We ran r2SCAN meta-GGA on Ru2Ge (P-62m, No. 189) and found that its density of states within about 0.2 eV of the Fermi level is 0.751 states/eV per atom.
We ran GGA-PBEsol on InGaAl2O6 (R-3, No. 148) (uniaxial strain ∥ [0001]: +0.5%) and found that its energy relative to the unstrained cell is 0.208 meV/atom and its uniaxial stress, positive in tension is 1.258 GPa.